First-principles data

additional Cl adatom on Mo(110) already carrying 5.3 Cl atoms/nm², 1.12 nm² surface supercell; rev-vdW-DF2 (remark: the layer rearranges into a higher form than its reference, and a lower one may exist); shortest bond from adsorbate Cl to surface Mo 2.45 Å
SiHCl2 adsorbed on Mo/Si-terminated tetragonal MoSi2(110); rev-vdW-DF2; shortest bond from adsorbate Cl to surface Mo 2.67 Å; shortest bond from adsorbate Si to surface Mo 2.52 Å; shortest bond from adsorbate Si to surface Si 2.72 Å; Cl-Si bond length within the adsorbate 2.33 Å; Si-H bond length within the adsorbate 1.50 Å